DFT results

## SrPd5Sn2 [Immm], 119Sn Mössbauer resonance
DFT (r2SCAN) results
tin isomer shift referenced to SnO2 or CaSnO3: 1.79 mm/s
ΔEQ(Sn): -1.10 mm/s
principal EFG component Vzz at the Sn site: 12.8 ×10²¹ V/m²
ηQ(Sn): 0.44

## β-CoO2H
r2SCAN + spin-orbit coupling results
magnitude of the valence-band spin splitting: 0.00 meV
valence-band spin-splitting coefficient α: 0.00 eV Å
SOC-induced conduction-band spin splitting: 0.00 meV
conduction band spin splitting parameter αc: 0.00 eV Å

## C5H6N2OSe [P21/c]
r2SCAN+rVV10 results
average partial charge on carbon by Bader partitioning: 0.55 e
average partial charge on hydrogen by Bader partitioning: 0.22 e
average partial charge on oxygen by Bader partitioning: -1.25 e
average partial charge on nitrogen by Bader partitioning: -1.34 e
average partial charge on selenium by Bader partitioning: -0.13 e

## YSc2AlC [P4/mmm]
DFT (r2SCAN) results
remark: metallic, and in good metals electrons carry most of the heat
Pugh's ratio B/G: 1.20
compressional wave velocity: 7.50 km s⁻¹
transverse elastic wave velocity vt: 4.71 km s⁻¹
mean acoustic wave velocity: 5.19 km s⁻¹
TD: 569 K
minimum phonon thermal conductivity: 1.3 W/(m K)